Relaxed structures from a DFT study of atomic H adsorbed on Ir(211) precovered with 14.6 F per nm²

They can include metastable forms and reference structures, such as a clean host or a free molecule. Learned potentials proposed many of the starting structures, and made any amorphous part.

A slab (F16HIr72), relaxed in rev-vdW-DF2 with the first 36 atoms held:
89
Lattice="10.5678 0 0 -2.1136 10.3543 0 0 0 22.5" pbc="T T F"
Ir 9.511 0.863 6
Ir 7.397 2.589 6
Ir 5.284 4.314 6
Ir 3.17 6.04 6
Ir 1.057 7.766 6
Ir -1.057 9.492 6
Ir 3.523 0 6.788
Ir 1.409 1.726 6.788
Ir -0.705 3.451 6.788
Ir 7.75 5.177 6.788
Ir 5.636 6.903 6.788
Ir 3.523 8.629 6.788
Ir 5.988 0.863 7.575
Ir 3.875 2.589 7.575
Ir 1.761 4.314 7.575
Ir -0.352 6.04 7.575
Ir 8.102 7.766 7.575
Ir 5.988 9.492 7.575
Ir 0 0 8.363
Ir 8.454 1.726 8.363
Ir 6.341 3.451 8.363
Ir 4.227 5.177 8.363
Ir 2.114 6.903 8.363
Ir 0 8.629 8.363
Ir 2.466 0.863 9.151
Ir 0.352 2.589 9.151
Ir 8.806 4.314 9.151
Ir 6.693 6.04 9.151
Ir 4.579 7.766 9.151
Ir 2.466 9.492 9.151
Ir 7.045 0 9.938
Ir 4.932 1.726 9.938
Ir 2.818 3.451 9.938
Ir 0.705 5.177 9.938
Ir -1.409 6.903 9.938
Ir 7.045 8.629 9.938
Ir 9.5 0.846 10.745
Ir 7.405 2.573 10.709
Ir 5.261 4.314 10.715
Ir 3.158 6.028 10.74
Ir 1.05 7.758 10.728
Ir -1.068 9.477 10.739
Ir 1.393 1.708 11.514
Ir 9.864 3.423 11.49
Ir 7.714 5.158 11.486
Ir 5.62 6.883 11.523
Ir 3.514 8.609 11.512
Ir 1.393 10.335 11.514
Ir 5.974 0.859 12.284
Ir 3.87 2.569 12.283
Ir 1.736 4.304 12.295
Ir -0.358 6.035 12.285
Ir 8.086 7.727 12.297
Ir 5.979 9.471 12.295
Ir 6.328 3.432 13.033
Ir 0.031 0.018 13.103
Ir 8.462 1.752 13.096
Ir 4.243 5.189 13.091
Ir 2.129 6.94 13.098
Ir 0.013 8.644 13.088
Ir 2.505 0.904 13.802
Ir 0.363 2.628 13.82
Ir 8.802 4.327 13.786
Ir 6.724 6.019 13.827
Ir 4.61 7.804 13.819
Ir 2.504 9.539 13.802
Ir 4.988 1.802 14.563
Ir 2.791 3.4 14.562
Ir 0.626 5.099 14.579
Ir 9.09 6.806 14.58
Ir 7.003 8.555 14.569
Ir 4.898 10.336 14.568
F 8.225 1.524 15.213
F 3.99 4.948 15.176
F 1.868 6.653 15.159
F -0.215 8.348 15.153
F 8.254 10.08 15.174
H 8.445 3.921 15.292
F 2.24 0.497 15.649
F 6.371 5.507 15.642
F 4.253 7.395 15.645
F 2.164 9.195 15.649
F 0.041 2.188 15.651
F 5.322 2.205 16.36
F 2.561 3.073 16.408
F 0.411 4.815 16.434
F 8.867 6.538 16.438
F 6.753 8.255 16.414
F 4.627 10.031 16.41
